First-principles data

formula; system; theory; remark; log10(rate/s⁻¹) per free site from the gas at 1 Torr, 400 °C; log10(rate/s⁻¹) per free site from the gas at 1 Torr, 600 °C; log10(rate/s⁻¹) per free site from the gas at 1 Torr, 800 °C; log10(rate/s⁻¹) per free site from the gas at 1 Torr, 1000 °C
otherwise H-covered Si(001)-2×1 with rebonded SB steps; reaction GeH4(g) → GeH3* + H* (dissociative adsorption) at two neighbouring rebonded atoms at a step's foot (bare Si and bare Si), 4.73 nm² cell; transition-state theory on r2SCAN+rVV10; this method missed its lab check on barriers; 3.1; 3.1; 3.1; 3.2